Task: estimate the PBEsol+D3 result for a (100)-oriented SnTe3 surface (P4/nmm) (6.6 Å film) (remark: doubtful: it includes the strain energy of another functional's geometry).
Answer: surface formation energy 0.57 J/m^2

Task: estimate the PBEsol+DMFT result for the neutral point defect O_i in Cu4In3AlO8 (C2/m) (32-atom cell).
Answer: maximum long-time d-shell magnetic moment in the paramagnetic phase 0.004 μB and largest unscreened (instantaneous) d-shell local moment 0.260 μB